Computed values

Pca2_1 Hf0.5Zr0.5O2(111) ferroelectric capacitor with Rh(111) electrodes under short-circuit boundary conditions, 6 cation planes thick, ordered alloy, fcc Rh strained to fit the film, abrupt single-domain model, polarization counted from cubic fluorite, with 1 O added for each outermost cation at its top interface, polarized toward the top interface, at the interface that the polarization points away from
functional: r2SCAN+rVV10
remark: not checked against measurements
distance between the film's outermost cation plane and the first electrode plane: 2.88 Å
corrugation of the electrode plane nearest the film: 0.17 Å
net Bader charge on the half of the electrode adjacent to the interface: 1.16 e/nm²
mean Bader charge on the outermost oxygen atoms of the film: -1.22 e
maximum protrusion of film oxygen beyond the film's outermost cations: 1.01 Å

(001)-oriented polar orthorhombic HfO2 (space group Pca2_1) between short-circuited (110)-oriented tungsten electrodes, 8 cation planes thick, bcc W strained to fit the film, abrupt single-domain model, polarization counted from cubic fluorite, with 1/2 O added and 1/2 H added for each outermost cation at its top interface, polarized toward the top interface, at the interface that the polarization points toward
functional: r2SCAN+rVV10
remark: not checked against measurements
distance between the film's outermost cation plane and the first electrode plane: 2.71 Å
corrugation of the electrode plane nearest the film: 0.44 Å
net Bader charge on the half of the electrode adjacent to the interface: 4.89 e/nm²
mean Bader charge on the outermost hydrogen atoms of the film: -0.49 e
mean Bader charge on the outermost oxygen atoms of the film: -1.24 e
maximum protrusion of film hydrogen beyond the film's outermost cations: 1.94 Å

(001)-oriented polar orthorhombic Hf0.5Zr0.5O2 (space group Pca2_1) between short-circuited (110)-oriented tungsten electrodes, 8 cation planes thick, ordered alloy, bcc W strained to fit the film, abrupt single-domain model, polarization counted from cubic fluorite, with Mo in place of all the outermost cations and 1 O added for each outermost cation at its top interface, polarized toward the top interface, at the interface that the polarization points toward
functional: r2SCAN+rVV10
remark: not checked against measurements; the film reconstructed here
distance between the film's outermost cation plane and the first electrode plane: 2.68 Å
corrugation of the electrode plane nearest the film: 0.31 Å
net Bader charge on the half of the electrode adjacent to the interface: 7.82 e/nm²
mean Bader charge on the outermost oxygen atoms of the film: -1.05 e
maximum protrusion of film oxygen beyond the film's outermost cations: 1.51 Å